Hf6Al2N (space group Fm-3m, no. 225)
functional: r²SCAN+SOC
remark: doubtful: it includes the strain energy of another functional's geometry
E_form: -0.60 eV per atom